Simulation summary

LuScO2Br2 (space group P4mm) / SevenNet-l3i5+D3(BJ) (machine-learned potential) / stiffness matrix element C44 9.87 GPa / Poisson's ratio ν$_{H}$ in the Hill approximation 0.271
Co5Pd3 (space group P-6m2) / MEAM (force field) / stiffness matrix element C44 60.21 GPa / Poisson's ratio ν$_{H}$ in the Hill approximation 0.339 / longitudinal acoustic velocity (polycrystalline average) 5.515 km/s / polycrystalline shear wave velocity 2.720 km/s / Debye temperature Θ$_{D}$ from the average sound velocity 390.7 K
Mo$_{9}$PtCoCu (space group P4mm) / MACE-MPA-0 (machine-learned potential) / stiffness matrix element C44 79.56 GPa / Poisson's ratio ν$_{H}$ in the Hill approximation 0.408 / longitudinal acoustic velocity (polycrystalline average) 5.228 km/s / polycrystalline shear wave velocity 2.058 km/s / Debye temperature Θ$_{D}$ from the average sound velocity 282.1 K
YSc$_{5}$N$_{6}$ (space group P$\bar{3}$m1) / PET-OMAD-S (machine-learned potential) / stiffness matrix element C44 157.3 GPa / Poisson's ratio ν$_{H}$ in the Hill approximation 0.184 / longitudinal acoustic velocity (polycrystalline average) 9.237 km/s / polycrystalline shear wave velocity 5.750 km/s / Debye temperature Θ$_{D}$ from the average sound velocity 832.3 K